formula & system & method & remark & total net spin on aluminum atoms [electrons] & total net spin on iridium atoms [electrons] & total net spin on oxygen atoms [electrons] \\
\hline
sapphire (aluminium oxide) & Ir-on-Al substitution, -3 charge state, S = 1/2, symmetry close to C1 & r²SCAN on HSE06 geometries & this charge is never the stable one & 0.05 & 0.68 & 0.27 \\